First-principles data

1. dissociation of adsorbed CCH$_2$CHC into adsorbed CCHCHC and H on Rh(211): harmonic transition-state theory on RPBE//rev-vdW-DF2 log10 k$_{fwd}$ (s⁻¹) at 200 °C 6.7, log10 k$_{fwd}$ (s⁻¹) at 300 °C 7.8, log10 k$_{fwd}$ (s⁻¹) at 400 °C 8.6, common logarithm of the rate constant of the back reaction in s⁻¹ per site, at 300 °C and unit coverages 4.9
2. splitting of chemisorbed SiHCl into adsorbed SiCl and a hydrogen adatom on Si-terminated C54-type TiSi$_2$(111): harmonic transition-state theory on rev-vdW-DF2 (remark: this method missed its lab check on barriers) log10 k$_{fwd}$ (s⁻¹) at 200 °C 7.9, log10 k$_{fwd}$ (s⁻¹) at 300 °C 8.8, log10 k$_{fwd}$ (s⁻¹) at 400 °C 9.4, common logarithm of the rate constant of the back reaction in s⁻¹ per site, at 300 °C and unit coverages 9.4
3. H loss from adsorbed cyclopentadienyl to give cyclo[CCHCHCHCH]* and H* on W(110): harmonic transition-state theory on RPBE//rev-vdW-DF2 log10 k$_{fwd}$ (s⁻¹) at 200 °C 5.1, log10 k$_{fwd}$ (s⁻¹) at 300 °C 6.6, log10 k$_{fwd}$ (s⁻¹) at 400 °C 7.6, common logarithm of the rate constant of the back reaction in s⁻¹ per site, at 300 °C and unit coverages 3.4
4. the reaction Al(C2H5)Cl2* → AlCl2* + C2H5* on Al/Ir-terminated IrAl(110): harmonic transition-state theory on rev-vdW-DF2 (remark: this method missed its lab check on barriers; an earlier saddle may be higher) log10 k$_{fwd}$ (s⁻¹) at 200 °C 10.3, log10 k$_{fwd}$ (s⁻¹) at 300 °C 10.6, log10 k$_{fwd}$ (s⁻¹) at 400 °C 10.8, common logarithm of the rate constant of the back reaction in s⁻¹ per site, at 300 °C and unit coverages 8.0, log10 of the probability of reaction per surface impingement from the gas at 300 °C 0.0
5. elementary step Al(CH₃)₂Cl₂* + RhCl₂* → Al(CH₃)Cl₂* + Rh(CH₃)Cl₂* on Al/Rh-terminated RhAl(110): harmonic transition-state theory on r2SCAN+rVV10//rev-vdW-DF2 (remark: the same calculation in rev-vdW-DF2 missed its lab check on barriers; a lower path, on which other bonds change too, may exist) log10 k$_{fwd}$ (s⁻¹ per site, unit coverages) at 200 °C 0.0, log10 k$_{fwd}$ (s⁻¹ per site, unit coverages) at 300 °C 2.1, log10 k$_{fwd}$ (s⁻¹ per site, unit coverages) at 400 °C 3.6, common logarithm of the rate constant of the back reaction in s⁻¹ per site, at 300 °C and unit coverages 0.1
6. reaction NH3* → NH2* + H* on Ru(0001) precovered with 1.9 chd per nm², 1.59 nm² cell, chd: 1,3-cyclohexadiene: harmonic transition-state theory on r2SCAN+rVV10//rev-vdW-DF2 (remark: the same calculation in rev-vdW-DF2 missed its lab check on clean surfaces' barriers) log10 k$_{fwd}$ (s⁻¹) at 200 °C 1.7, log10 k$_{fwd}$ (s⁻¹) at 300 °C 3.7, log10 k$_{fwd}$ (s⁻¹) at 400 °C 5.2, common logarithm of the rate constant of the back reaction in s⁻¹ per site, at 300 °C and unit coverages 0.1
7. CH$_3$CH(CH$_3$)NC(CH$_2$)NCH(CH$_3$)CH$_3$* → CH$_3$CH(CH$_3$)NCCH$_2$* + CH$_3$CH(CH$_3$)N* on Si-terminated NiSi$_2$(111): harmonic transition-state theory on rev-vdW-DF2 (remark: this method missed its lab check on barriers) log10 k$_{fwd}$ (s⁻¹) at 200 °C 3.5, log10 k$_{fwd}$ (s⁻¹) at 300 °C 5.3, log10 k$_{fwd}$ (s⁻¹) at 400 °C 6.5, common logarithm of the rate constant of the back reaction in s⁻¹ per site, at 300 °C and unit coverages 8.7
8. dissociation of adsorbed CHCHO into adsorbed CCHO and H on Mo(321): harmonic transition-state theory on RPBE//rev-vdW-DF2 log10 k$_{fwd}$ (s⁻¹) at 200 °C 9.2, log10 k$_{fwd}$ (s⁻¹) at 300 °C 9.9, log10 k$_{fwd}$ (s⁻¹) at 400 °C 10.4, common logarithm of the rate constant of the back reaction in s⁻¹ per site, at 300 °C and unit coverages 4.3
9. CH$_2$CHCCH$_2$* + O* → CH$_2$CHCCH* + OH* on Ir(211): harmonic transition-state theory on r2SCAN+rVV10//rev-vdW-DF2 (remark: the same calculation in rev-vdW-DF2 missed its lab check on barriers; a much lower path may exist) log10 k$_{fwd}$ (s⁻¹ per site, unit coverages) at 200 °C -4.0, log10 k$_{fwd}$ (s⁻¹ per site, unit coverages) at 300 °C -1.1, log10 k$_{fwd}$ (s⁻¹ per site, unit coverages) at 400 °C 1.0, common logarithm of the rate constant of the back reaction in s⁻¹ per site, at 300 °C and unit coverages -4.4
10. the reaction Ta(NH2)I4* → Ta(NH)I4* + H* on N-terminated ε-TaN(10-11): harmonic transition-state theory on r2SCAN+rVV10//rev-vdW-DF2 (remark: the same calculation in rev-vdW-DF2 missed its lab check on barriers; the barrier may be far too high, as the path may not begin at the reactant's lowest pose) log10 k$_{fwd}$ (s⁻¹) at 200 °C 2.2, log10 k$_{fwd}$ (s⁻¹) at 300 °C 4.0, log10 k$_{fwd}$ (s⁻¹) at 400 °C 5.3, common logarithm of the rate constant of the back reaction in s⁻¹ per site, at 300 °C and unit coverages -6.0
11. reaction Co(tmeda)Cl* + Al(CH3)3Cl* → Co(tmeda)(CH3)Cl* + Al(CH3)2Cl* on Al/Co-terminated CoAl(110), tmeda: tetramethylethylenediamine: harmonic transition-state theory on optB88-vdW//rev-vdW-DF2 (remark: the same calculation in rev-vdW-DF2 missed its lab check on barriers; a lower minimum lies just before the saddle; only an estimate, as no saddle converged) log10 k$_{fwd}$ (s⁻¹ per site, unit coverages) at 200 °C 4.5, log10 k$_{fwd}$ (s⁻¹ per site, unit coverages) at 300 °C 5.5, log10 k$_{fwd}$ (s⁻¹ per site, unit coverages) at 400 °C 6.3
12. the reaction AlH(N(CH3)3)* → Al(N(CH3)3)* + H* on Al-terminated γ-TiAl(110): harmonic transition-state theory on optB88-vdW//rev-vdW-DF2 (remark: the same calculation in rev-vdW-DF2 missed its lab check on barriers) log10 k$_{fwd}$ (s⁻¹) at 200 °C 11.2, log10 k$_{fwd}$ (s⁻¹) at 300 °C 11.6, log10 k$_{fwd}$ (s⁻¹) at 400 °C 11.9, common logarithm of the rate constant of the back reaction in s⁻¹ per site, at 300 °C and unit coverages 8.6
13. CH$_3$CO* + O* → CH$_2$CO* + OH* on Ni(111): harmonic transition-state theory on RPBE//rev-vdW-DF2 (remark: the barrier may be too low, as DFT didn't follow the whole path) log10 k$_{fwd}$ (s⁻¹ per site, unit coverages) at 200 °C 0.7, log10 k$_{fwd}$ (s⁻¹ per site, unit coverages) at 300 °C 2.7, log10 k$_{fwd}$ (s⁻¹ per site, unit coverages) at 400 °C 4.2, common logarithm of the rate constant of the back reaction in s⁻¹ per site, at 300 °C and unit coverages 7.9
14. NH$_3$(ads) → NH$_2$(ads) + H(ads) on Si-terminated RhSi(011) (MnP type, axes b < a < c): harmonic transition-state theory on rev-vdW-DF2 (remark: this method missed its lab check on barriers) log10 k$_{fwd}$ (s⁻¹) at 200 °C 5.6, log10 k$_{fwd}$ (s⁻¹) at 300 °C 6.8, log10 k$_{fwd}$ (s⁻¹) at 400 °C 7.6, common logarithm of the rate constant of the back reaction in s⁻¹ per site, at 300 °C and unit coverages 5.5, log10 of the probability of reaction per surface impingement from the gas at 300 °C -0.1
15. Al(CH$_3$)$_3$Cl(a) → Al(CH$_3$)$_3$(a) + Cl(a) on the Al-terminated (001) face of θ-CuAl$_2$: harmonic transition-state theory on rev-vdW-DF2 (remark: this method missed its lab check on barriers; no saddle, as the path falls straight to the products) log10 k$_{fwd}$ (s⁻¹) at 200 °C 8.4, log10 k$_{fwd}$ (s⁻¹) at 300 °C 8.7, log10 k$_{fwd}$ (s⁻¹) at 400 °C 9.0, common logarithm of the rate constant of the back reaction in s⁻¹ per site, at 300 °C and unit coverages 7.1
16. the reaction SiF3CH3* → SiF2CH3* + F* on Si-terminated Mo3Si(110): harmonic transition-state theory on r2SCAN+rVV10//rev-vdW-DF2 (remark: the same calculation in rev-vdW-DF2 missed its lab check on barriers) log10 k$_{fwd}$ (s⁻¹) at 200 °C 1.8, log10 k$_{fwd}$ (s⁻¹) at 300 °C 3.6, log10 k$_{fwd}$ (s⁻¹) at 400 °C 4.8, common logarithm of the rate constant of the back reaction in s⁻¹ per site, at 300 °C and unit coverages 4.7, log10 of the probability of reaction per surface impingement from the gas at 300 °C -8.9